Task: estimate the r²SCAN result for RhGdSi (Pnma).
Answer: stiffness matrix element C11 224 GPa, stiffness matrix element C12 78.5 GPa, stiffness matrix element C13 104 GPa, stiffness matrix element C22 209 GPa, stiffness matrix element C23 105 GPa and stiffness matrix element C33 123 GPa

Q: What does r²SCAN give for CuPtHf (I4mm)?
A: The stiffness matrix element C11 is 229 GPa, the stiffness matrix element C12 is 164 GPa, the stiffness matrix element C13 is 128 GPa, the stiffness matrix element C33 is 344 GPa, the stiffness matrix element C44 is 65.9 GPa and the stiffness matrix element C66 is 122 GPa.

Task: estimate the r²SCAN result for Au4Ba3 (Immm).
Answer: stiffness matrix element C44 15.5 GPa, stiffness matrix element C55 12.0 GPa and stiffness matrix element C66 22.3 GPa

Q: What does r2SCAN+U give for CrMnCoO4 (Imma)?
A: The stiffness matrix element C44 is 85.3 GPa, the stiffness matrix element C55 is 88.6 GPa and the stiffness matrix element C66 is 42.5 GPa.